First-principles data

Compound & Symmetry & Case & Functional & Average volume per atom [Å3/atom] \\
\hline
RuCo3 & R-3m & -1% biaxial strain in the (0001) plane & GGA-PBEsol & 11.1 \\